Simulation summary

At the r²SCAN+rVV10 level, Ag(HF2)F3 in P-1 shows a calculated direct gap Eg^dir of 0.41 eV.

At the r2SCAN meta-GGA level, RuZn8 in I4/mmm shows an elastic modulus c11 of 158 GPa, an elastic modulus c12 of 82.7 GPa, an elastic modulus c13 of 108 GPa, an elastic modulus c33 of 141 GPa, an elastic modulus c44 of 67.4 GPa and an elastic modulus c66 of 34.4 GPa.

According to r²SCAN+rVV10, rubidium cerium uranium selenide (Rb3Ce2USe6) in C2/m has a magnetization M of 0.4 μ_B/atom.

According to r²SCAN shifted to the HSE06 gap, trirutile Al2TeO6 has an ordinary refractive index at 589 nm of 1.84 and a nc(589 nm) of 1.91.

According to r2SCAN meta-GGA, intermetallic BaZn3Al2 in Cmcm has an average volume of barium atoms by Bader partitioning of 27.2 Å3, an average volume of zinc atoms by Bader partitioning of 22.0 Å3 and an average volume of aluminum atoms by Bader partitioning of 14.9 Å3.

At the HSE06 hybrid DFT level, SrCrN2 in Cmce shows a calculated bandgap energy of 1.2 eV.

According to r²SCAN+rVV10, C7H9NO in Pc has an elastic modulus c44 of 9.7 GPa, an elastic modulus c55 of 10.3 GPa, an elastic modulus c66 of 12.3 GPa, an elastic modulus c15 of 2.4 GPa, an elastic modulus c25 of -0.4 GPa and an elastic modulus c35 of 14.1 GPa.

According to r2SCAN meta-GGA, intermetallic BaIrIn2 in Cmcm has a hyperbolic window width of 0.00 eV and an average interband ε₂ between 800 and 2500 nm of 30.

According to r2SCAN meta-GGA, intermetallic MgPd5Ga2 in I4/mmm has a V/N of 15 Å³/atom.

According to r²SCAN+rVV10, C13H10BrNO2 in P-1 has an abs(CQ) for Br of 548 MHz and a Br NQR frequency ν_NQR (highest line) of 274 MHz.

At the HSE06 hybrid DFT level, potassium cadmium fluoride (K5CdF8) in I-4 shows a largest unsigned sphere-projected magnetic moment among fluorine sites of 0.25 μ_B.

At the r2SCAN meta-GGA level, intermetallic Fe3Co5 in Im-3m shows a wavelength at the reflectance minimum of 580 nm and a reflectivity at the dip of 50 %.

According to r2SCAN meta-GGA, intermetallic Cu3Ag3Zn2 in Pm has a 3d orbital population per Cu atom (occupied states) of 9.8, a copper 3d band centre (filled states only, Fermi level at zero) of -2.82 eV, a 4d orbital population per Ag atom (occupied states) of 9.8, a silver 4d band centre (filled states only, Fermi level at zero) of -5.36 eV, a 3d orbital population per Zn atom (occupied states) of 10 and a zinc 3d band centre (filled states only, Fermi level at zero) of -7.70 eV.

At the r²SCAN+rVV10 level, rock-salt LaS shows a CIE 1976 lightness of 65, a redness (a*) of 31, a CIELAB yellow-blue coordinate b* of 17 and a C* of 36.

At the r2SCAN meta-GGA level, barium yttrium fluoride (Ba2YF7) in C2/c shows an E_hull of 39 meV/atom, an atomization energy per atom of 5.73 eV per atom and a volumetric mass density of 5.45 g cm⁻³.

At the r2SCAN meta-GGA level, KScTe2O8 in C2/c shows an E_hull of 0.0 meV/atom, an atomization energy per atom of 4.49 eV per atom, a volumetric mass density of 5.25 g cm⁻³ and an E_form (SOC) of -1.795 eV per atom.

According to r2SCAN meta-GGA, vanadium phosphide (VP) in Pnma has a reflectivity for light of wavelength 450 nm of 41 %, a reflectivity for light of wavelength 550 nm of 46 %, a reflectivity for light of wavelength 633 nm of 53 % and a reflectivity for light of wavelength 650 nm of 55 %.

At the r²SCAN+U level, iron oxide (Fe8O9) in P-1 shows a B0 of 157 GPa.

According to r²SCAN+rVV10, C12H11N3OS in P-1 has a ΔE(VB1–VB2) of 0.06 eV.

According to r2SCAN meta-GGA, intermetallic Pd3Zn7 in C2/m has an average net Bader charge per Pd atom of -0.61 e and an average net Bader charge per Zn atom of 0.26 e.

According to r²SCAN shifted to the HSE06 gap, bismuth nickel sulfide (Bi4NiS7) in C2/m has a n(589 nm) nearly ⊥ ab of 3.59, a n(589 nm) at 8° from the a axis of 4.32 and a nb(589 nm) of 4.48.

At the r²SCAN with spin–orbit coupling level, Rb2SiO3 in P2_1/c shows a valence-band spin-splitting energy of 0.00 meV, a valence-band linear Rashba/Dresselhaus spin-splitting coefficient of 0.00 eV Å, a spin splitting of the conduction band of 0.00 meV and a spin-splitting coefficient α for conduction electrons of 0.00 eV Å.

According to HSE06 hybrid DFT, CaNiO(AsO4) in P2_12_12_1 has a calculated direct gap Eg^dir of 2.20 eV.

At the r2SCAN meta-GGA level, barium platinum copper germanide (Ba2Pt4CuGe3) in P-4m2 shows a volume-normalized absorption cross section of a small nanosphere in water (400–700 nm) of 23 μm²/μm³ and a volume-normalized absorption cross section of a small nanosphere in water (700–1350 nm) of 7.4 μm²/μm³.

According to r2SCAN meta-GGA, intermetallic MnFeZn2 in I4/mmm (remark: metallic, and in good metals electrons carry most of the heat) has a B/G of 1.85, a speed of longitudinal sound waves of 5.10 km/s, a transverse wave speed cT of 2.86 km/s, an average elastic wave velocity vm of 3.18 km/s, a TD of 402 K and a minimum lattice thermal conductivity of 1.1 W/(m·K).

According to r2SCAN meta-GGA, intermetallic YPt6Ga4 in P-6m2 has an enthalpy of formation of -0.9 eV per atom.

At the HSE06 hybrid DFT level, K3CaCd2F9 in P-3m1 shows a calculated direct gap Eg^dir of 6.20 eV and a calculated Eg (with SOC) of 6.19 eV.

At the r2SCAN meta-GGA level, La2AuGa3 in Fmmm shows a 4s orbital population per Ga atom (occupied states) of 1.1, a gallium 4s band centre (filled states only, Fermi level at zero) of -6.46 eV, a 4p orbital population per Ga atom (occupied states) of 2.3 and a gallium 4p band centre (filled states only, Fermi level at zero) of -2.15 eV.

According to r2SCAN meta-GGA, strontium palladium germanide (SrPd3Ge) in Imma has an average volume of strontium atoms by Bader partitioning of 19.4 Å3, an average volume of palladium atoms by Bader partitioning of 22.4 Å3 and an average volume of germanium atoms by Bader partitioning of 17.4 Å3.

According to r2SCAN meta-GGA, Zr3Co2RuGa3 in P-62m (remark: metallic, and in good metals electrons carry most of the heat) has a B/G of 2.21, a speed of longitudinal sound waves of 5.46 km/s, a transverse wave speed cT of 2.90 km/s, an average elastic wave velocity vm of 3.24 km/s, a TD of 384 K and a minimum lattice thermal conductivity of 0.99 W/(m·K).

At the r²SCAN+U level, Tutton salt Rb2Cr(SO4)2·6H2O shows a 4p orbital population per Rb atom (occupied states) of 6.0, a VBM-referenced center of mass of the occupied Rb 4p partial DOS of -11.36 eV, a 3d orbital population per Cr atom (occupied states) of 4.4, a VBM-referenced center of mass of the occupied Cr 3d partial DOS of -1.83 eV, a 1s orbital population per H atom (occupied states) of 0.3 and a VBM-referenced center of mass of the occupied H 1s partial DOS of -9.89 eV.

According to r2SCAN meta-GGA, La2MgPt4Sb3 in P-4m2 has an ε″ (interband, 0.5 eV) of 73, an ε″ (interband, 0.75 eV) of 32, an ε″ (interband, 1 eV) of 21, an ε″ (interband, 1.25 eV) of 15, an ε″ (interband, 1.5 eV) of 14 and an ε″ (interband, 2 eV) of 14.